Q: What does LDA give for a (100)-oriented ScGaO3 surface in C2/m (6.3 Å thick layer) (remark: doubtful: it includes the strain energy of another functional's geometry)?
A: The surface energy per unit area is 0.76 J/m².

Q: What does GGA-PBE give for the (001) surface of WMo2 in Fmmm (6.7 Å film) (remark: doubtful: it includes the strain energy of another functional's geometry)?
A: The surface energy per unit area is 2.91 J/m².